[one-shot HSE06 on r²SCAN+rVV10 orbitals and geometries] freestanding polar orthorhombic (Pmn2_1) HfO2 (011) slab with 5 cation layers, indexed on a 3.4 × 5.1 × 3.8 Å cell, in-plane lattice relaxed, with areas as cut, bare, faces named by its polarization as cut (remark: not checked against measurements): relative energy of the parent bulk polymorph, referenced to bulk monoclinic P21/c = 136.2 meV per cation
[one-shot HSE06 on r²SCAN+rVV10 orbitals and geometries] slab model of the orthorhombic Pca21 ZrO2 (001) surface (free-standing, 6 cation layers), polar axis c, with 1 × (3 O replaced by 2 N) on each face per 27 Å² cell, faces named by its polarization as cut (remark: not checked against measurements): relative energy of the parent bulk polymorph, referenced to bulk monoclinic P21/c = 62.4 meV per cation